Simulation summary

We ran LDA on r2SCAN+rVV10 geometries on a free-standing (011) film of 8 cation layers cut from polar orthorhombic (Pca21) Hf0.5Zr0.5O2 (polar axis c, Hf and Zr in alternate planes, at +3% biaxial strain, with 1 × (OH⁻ added on the positive face and H⁺ added on the negative face) per 40 Å² cell) (remark: not checked against measurements) and found that its surface energy γ (mean of both faces, relative to the equally strained crystal and free H2O at 0 K) is 1.26 J m-2, its energy relative to the bulk monoclinic (P21/c) phase without strain and free H2O at 0 K is 538.8 meV per cation and its ΔE_bulk of the parent crystal at the same strain vs. the strain-free m-phase (P21/c) is 147.6 meV per cation.

We ran r2SCAN+rVV10 on the reaction Si-O + H2O → Si-OH + H-O of one molecule with one Si-O bond in amorphous Si28B6P4O75 (BPSG, 3 B : 2 P : 14 Si) (attack on Si bonded to 4 O, cleaving one typical 1.64 Å bond to O that bridges 2 Si at 128°) (remark: the glass is a bond-switching model) and found that its zero-point contribution to the precursor-state energy (referenced to the gas-phase molecule and pristine glass) is 0.08 eV and its ΔE_ZPE for the reaction (starting from the free gas and the empty glass) is 0.09 eV.

We ran r2SCAN+rVV10 on initially bare amorphous InGaZnO4, after replacing 0.9 O per nm² by 2 Br each (1.16 nm² cell) (remark: one patch of a glass that a learned potential made) and found that its shift of the vacuum level from the unmodified surface, relative to the potential deep in the slab is 0.11 eV.

We ran HSE on the germanium-zinc pair (Ge_Si–Zn_Si) in elemental silicon-I (charge +1, spin 3/2, about C3v symmetry, nucleus: Si with 4 Si at 2.36 Å, 5.95 Å from the atom with the most spin, mean of 6 alike) (remark: the ground state is unsure; probably depends on the cell's size; sensitive to the k-mesh) and found that its net spin within the atom's Voronoi cell is 0.033 electrons, its atomic s spin population ρ_s (PAW sphere) is 0.001 electrons, its site-projected net spin of p character (PAW sphere) is 0.015 electrons and its N_d↑ − N_d↓ in the atom's PAW sphere is 0.001 electrons.

When the etch step (*O)3SiH + HCl(g) → (*O)2SiHCl + *OH (HCl breaking the Si-O back bond) on SiO2(101) surface in the α-cristobalite phase with a silanol number of 4.9 OH/nm² (single silanols) (periodic slab with a lateral area of 1.63 nm²) is calculated with transition-state theory on RPBE//r2SCAN+rVV10 (remark: r2SCAN+rVV10 missed its lab check on barriers), the base-10 logarithm of the reaction rate in s⁻¹ per unoccupied site, starting from the gaseous reactant at 1 Torr and 25 °C is -22.0, the base-10 logarithm of the reaction rate in s⁻¹ per unoccupied site, starting from the gaseous reactant at 1 Torr and 250 °C is -11.6, the base-10 logarithm of the reaction rate in s⁻¹ per unoccupied site, starting from the gaseous reactant at 1 Torr and 600 °C is -5.9 and the log₁₀[k(25 °C)/s⁻¹] for reaction from the adsorbed complex is -14.4.

When the surface reaction CH3CH2CH3_ads → CH3CHCH3_ads + H_ads on NiSi(111), Ni/Si termination is calculated with r2SCAN+rVV10//rev-vdW-DF2 (remark: not checked against measurements), the ΔE_rxn (species adsorbed separately) is -1.09 eV.

When a Zn atom (bonded to 3 O and 1 H; to 4 O without the defect; 1.71 Å from the defect) at an O vacancy holding one H (charge -1; as H on metal; the missing O was bonded to 1 Ga and 2 Zn; nearest metals Ga at 1.8 Å, Zn at 2.0 Å, Zn at 2.6 Å, Zn at 3.2 Å and Zn at 3.7 Å) in amorphous oxide with a metal composition of In:Ga:Zn = 1:1:2 is calculated with r²SCAN (remark: such values missed their lab check; a learned potential made the glass; it may ionize in a larger cell; metals trap two of the electrons, and in HSE06 such forms are almost never as stable as charge +1; includes a lasting rearrangement of the glass), the C_Q(⁶⁷Zn) is -22.3 MHz and the asymmetry parameter of the nuclear quadrupole interaction is 0.67.

When the (111) facet of Al3Sc, Al/Sc-terminated, with adsorbed CO (simulation cell of 1.16 nm² in the surface plane) is calculated with optB88-vdW//rev-vdW-DF2 (remark: not checked against measurements; at best metastable in rev-vdW-DF2), the ΔE_ads per adsorbate (mean, 0.9 nm^-2, negative = exothermic) is -1.17 eV, the ΔE_ads per adsorbate (mean, 12.1 nm^-2, negative = exothermic) is -0.74 eV and the ΔE_ads per adsorbate (mean, 13.8 nm^-2, negative = exothermic) is -0.67 eV.